Simulation summary

Compound  Symmetry  System  Functional  Result
Zr4CN3  Pm-3m, #221  -  PET-OMat-S (machine-learned potential)  shear modulus (Hill average) 149.1 GPa; Young's modulus (Hill average) 369.6 GPa; elastic constant C11 487.4 GPa; elastic constant C12 110.7 GPa; elastic constant C44 127.5 GPa; Poisson's ratio (Hill average) 0.239
MnFeCo3Ni3  P-4m2, #115  under 12 GPa pressure  GGA-PBEsol  lattice constant a 3.450 Å; lattice constant c 6.752 Å; density 9.581 g/cm³; mean distance to the nearest neighbour 2.406 Å; shortest distance from Fe to its first shell of neighbours 2.399 Å; longest distance from Fe to its first shell of neighbours 2.439 Å